Computed values

* Si in Fd-3m, No. 227, Lomer edge dislocation with an Ru interstitial, Burgers vector 1/2⟨110⟩, line along ⟨110⟩, glide plane (001), core structure: 5/7 ring, one defect per 15.4 Å of line: HSE06 on r2SCAN geometries (remark: the same calculation in r2SCAN missed its lab check; the crystal between the cell's cores is strongly sheared) binding energy to the dislocation (positive = attractive) at a Fermi level 0.23 eV above the VBM 0.41 eV, binding energy to the dislocation (positive = attractive) at a Fermi level 0.93 eV above the VBM 0.78 eV